Computed values

LDA predicts that RbCl3 (R-3m) has a calculated largest energy gap near the Fermi level of 2.490 eV and a calculated E_LUMO − E_HOMO of 2.490 eV.

HSE06 predicts that Ti2NbAl3 (Cmmm) has a DOS within ~0.4 eV of E_F of 0.470 states/eV per atom.

LDA gives a (100)-oriented surface of LuCo2Ge2 (I4/mmm) (film 7.7 angstroms in thickness) a DOS within ~0.2 eV of E_F of 0.808 states/eV per atom.

HSE06 predicts that a neutral Al-on-Rh antisite in Ca2RhAl3 (P63/mmc) (36-atom cell) has a DOS within ~0.4 eV of E_F of 0.366 states/eV per atom.